When substitutional vanadium on the Hf site in monoclinic HfO2 (#14) (ground-state configuration in each charge state) is calculated with r2SCAN (remark: the supercell may bias an open shell's anisotropy; not checked against measurements), the slope of the formation energy with tensile biaxial strain in the (001) plane (charge 0) is 125 meV/% and the slope of the formation energy with tensile strain under uniaxial stress along [100] (charge 0) is 38 meV/%.